Computed values

Compound & Space group & System & Theory & Remark & Result & expt. \\
\hline
Al$_2$SeTe & - & isolated sheet & DFT (r2SCAN) & doubtful & ionization potential (IP) 5.59 eV & - \\
GeN$_8$Si$_5$ & No. 82 & neutral missing N atom (VN) (next to 1 Ge and 2 Si), pure-element reservoirs, 28-atom supercell & MACE-MPA-0 (machine-learned potential) & - & E$_{form}$ 3.29 eV & - \\
S$_2$Se$_4$Sn$_3$ & No. 156 & - & DFT (PBE) & - & calculated widest DOS gap near the Fermi level E$_F$ 0.594 eV; calculated HOMO-LUMO energy gap ΔE$_{HL}$ 0.594 eV & - \\
CHfNZr(11-20) slab & No. 160 & t$_{film}$ = 9.7 Å & SevenNet-0 (machine-learned potential) & - & specific surface energy 2.53 J/m^2 & - \\
C$_4$GeSi$_3$Sn$_2$ & No. 8 & neutral Kr interstitial (Kr$_{\mathrm{i}}$), 30-site supercell & DFT (r2SCAN) & - & greatest distance moved by any host atom 1.548 Å & - \\
tetragonal BaO2 & I4/mmm & (001) surface, 6.8 Å film & DFT (r2SCAN) & - & specific surface energy 0.34 J/m^2 & - \\
Al$_4$As$_5$Ga(100) slab & No. 44 & t$_{film}$ = 8.1 Å & DFT (PBE) & doubtful: the k-points may have missed a band edge, or a crossing of bands & conduction band minimum below the vacuum level 4.08 eV & - \\
BiSb$_3$Te$_6$ & No. 8 & isolated sheet, 1-layer & PBE+D3(BJ) & - & ionization potential (IP) 5.01 eV & - \\
CdO$_6$Ti$_2$Zn & No. 146 & - & DFT (PBE) & - & electron effective mass 2.46 m_0 & - \\
ZnCdO2 & P4/mmm & - & DFT (PBE) & doubtful & DOS near E$_F$ (about ±0.4 eV) 0.042 states/eV per atom & - \\
BrCl$_9$I$_2$Li$_{12}$ & No. 12 & - & DFT (PBE) & - & D$_{calc}$ 2.668 g/cc; average distance from each atom to its closest neighbor 2.616 Å; lattice parameter along the a axis 6.566 Å; b 11.37 Å; c lattice constant 12.46 Å; interaxial angle β in the conventional cell 100.1 deg & - \\
Al$_6$Mg$_{17}$Tl$_6$ & No. 5 & neutral missing Tl atom (VTl) (next to 1 Al, 9 Mg and 2 Tl), pure-element reservoirs, 29-atom supercell & PET-OMat-S (machine-learned potential) & - & E$_{form}$ 0.09 eV & - \\
Al$_2$InN$_4$Y & No. 156 & - & PBE0 & - & calculated band gap 3.25 eV & - \\
Zn3O2S & Imm2 & (100) surface, 6.9 Å film & HSE06@PBE & - & ionization potential (IP) 7.31 eV & - \\
SiC (silicon carbide) & No. 194 & (10-10)-oriented surface, t$_{film}$ = 4.9 Å & non-SCC DFTB (tight binding) & - & specific surface energy 1.44 J/m^2 & SiC (phase not stated): mean surface energy 2.8 J/m² (ceramic) \\
Hf$_3$Se$_8$W & No. 25 & As-for-Se substitution (AsSe) (site 4 of 4), 1 out of 16 & r2SCAN+rVV10 & - & lattice parameter along the a axis 3.571 Å; b 12.68 Å; c lattice constant 6.258 Å; doped-site bond distance d$_{avg}$, averaged over the 3 nearest neighbours 2.620 Å; volume change per atom -1.283 % & - \\
WMoO6 & Pmn21 & sheet, 2 layers & r2SCAN+rVV10 & - & cleaving energy 0.45 J/m^2 & - \\
AgCu$_2$Pt & No. 25 & - & LAK & - & DOS near E$_F$ (about ±0.4 eV) 0.342 states/eV per atom & - \\
SnGeSi2O8 & P1 & - & SevenNet-l3i5+D3(BJ) (machine-learned potential) & - & formation energy per atom -2.13 eV atom⁻¹ & - \\
HfNBr (hafnium nitride bromide) & - & isolated sheet & PW91 & - & conduction band minimum below the vacuum level 3.89 eV & - \\
GeMg$_2$O$_6$Si & No. 8 & neutral missing Mg atom (VMg) (6-fold site), 30-site supercell & revTPSS & - & calculated widest DOS gap near the Fermi level E$_F$ 2.710 eV; calculated HOMO-LUMO energy gap ΔE$_{HL}$ 0.000 eV & - \\
BC$_5$Li & No. 38 & neutral N interstitial (N$_{\mathrm{i}}$), pure-element reservoirs, 28-atom supercell & SevenNet-0 (machine-learned potential) & - & E$_{form}$ 1.71 eV & - \\
anti-Ruddlesden–Popper Bi$_2$Ca$_4$O & - & - & PBEsol+D3(BJ) & - & mean atomic volume 24.7 Å³/atom & - \\
CdTe$_3$Zn$_2$ & No. 156 & - & SCAN & - & calculated widest DOS gap near the Fermi level E$_F$ 1.002 eV; calculated HOMO-LUMO energy gap ΔE$_{HL}$ 1.002 eV & - \\
Ga3AlP2As2 & P1 & Zn substituting for Al, 1 in 4 & MACE-MPA-0+D3(BJ) (machine-learned potential) & - & substitution energy 0.72 eV & - \\
rhombohedral In$_2$GaAlSb$_4$ & R3m & - & DFT (PBE) & - & lattice parameter along the a axis 4.551 Å; c lattice constant 44.54 Å; D$_{calc}$ 5.073 g/cc; average distance from each atom to its closest neighbor 2.752 Å; closest atom–atom distance 2.692 Å & - \\
Al$_4$S$_2$SeTe & No. 156 & Sn-for-Al substitution (SnAl) (site 3 of 4), 1 out of 16 & PBE+rVV10L & doubtful: it includes the strain energy of another functional's geometry & substitution energy 1.70 eV & - \\
SnGe4Se2Te3 & Cm & (010) surface, 8.2 Å film & HSE06@PBE & - & calculated band gap 0.99 eV & - \\
In2GaPAs2 & P3m1 & neutral In-on-As antisite (next to 4 In), 24-atom cell & DFT (PBEsol) & - & mean outward relaxation of the nearest neighbours around the defect 0.118 Å; greatest distance moved by any host atom 0.244 Å & - \\
O$_5$SbTa & No. 12 & neutral Ta-on-Sb antisite defect (TaSb), 28-site supercell & DFT (PBE) & - & calculated widest DOS gap near the Fermi level E$_F$ 2.047 eV; calculated HOMO-LUMO energy gap ΔE$_{HL}$ 2.047 eV & - \\
rhombohedral chromium trichloride & - & isolated sheet, 1-layer & rev-vdW-DF2 & - & conduction band minimum below the vacuum level 4.99 eV & - \\
As$_2$FeMnNa & No. 67 & - & SevenNet-0 (machine-learned potential) & - & Hill-averaged shear modulus G$_H$ 13.40 GPa; Hill-averaged Young's modulus 36.49 GPa; highest Gamma-point phonon wavenumber of the calculated cell 310.6 cm⁻¹ & - \\